First-principles data

r2SCAN+rVV10 gives an unsupported (210) nanosheet comprising 8 cationic layers of antipolar Pbca-HfO2 (indexed in a 10.0 × 5.2 × 5.0 Å basis, double-sided H2O adsorption, 6 per side per 73 Å² cell) (remark: not checked against measurements) an average Bader charge on the cations of cation plane 1, counting inwards from the surface (mean of the two sides) of 2.68 e, an average Bader charge on the cations of cation plane 2, counting inwards from the surface (mean of the two sides) of 2.66 e, an average Bader charge on the cations of cation plane 3, counting inwards from the surface (mean of the two sides) of 2.66 e and an average Bader charge on the cations of cation plane 4, counting inwards from the surface (mean of the two sides) of 2.66 e.
r2SCAN+rVV10 predicts that a free-standing (111)-cut slab of Pbca TiO2 (brookite) containing 4 layers of metal atoms (indexed in a 9.2 × 5.4 × 5.1 Å basis, double-sided H2O adsorption, 4 per side per 74 Å² cell) (remark: not checked against measurements) has an average Bader charge on the cations of cation plane 1, counting inwards from the surface (mean of the two sides) of 2.34 e and an average Bader charge on the cations of cation plane 2, counting inwards from the surface (mean of the two sides) of 2.35 e.
r2SCAN+rVV10 predicts that a freestanding (100)-oriented rutile SnO2 (P42/mnm) film 6 cation layers thick (2 by 1 cell, each surface having taken up 3 HF for every 30 Å²) (remark: not checked against measurements) has an average Bader charge on the cations of cation plane 1, counting inwards from the surface (mean of the two sides) of 2.65 e, an average Bader charge on the cations of cation plane 2, counting inwards from the surface (mean of the two sides) of 2.60 e and an average Bader charge on the cations of cation plane 3, counting inwards from the surface (mean of the two sides) of 2.60 e.
r2SCAN+rVV10 predicts that a free-standing (001) film of 6 cation layers cut from antipolar orthorhombic (Pbca) Hf0.5Zr0.5O2 (indexed on a 10.0 × 5.2 × 5.1 Å cell, Hf and Zr in alternate planes, at +3% biaxial strain, bare) (remark: not checked against measurements; it may have no barrier to the lower form; only metastable) has a layer-averaged cation Bader charge (cation layer 1, numbered from the side with the higher vacuum level) of 2.59 e, a layer-averaged cation Bader charge (cation layer 2, numbered from the side with the higher vacuum level) of 2.66 e, a layer-averaged cation Bader charge (cation layer 3, numbered from the side with the higher vacuum level) of 2.67 e, a layer-averaged cation Bader charge (cation layer 4, numbered from the side with the higher vacuum level) of 2.67 e, a layer-averaged cation Bader charge (cation layer 5, numbered from the side with the higher vacuum level) of 2.66 e and a layer-averaged cation Bader charge (cation layer 6, numbered from the side with the higher vacuum level) of 2.59 e.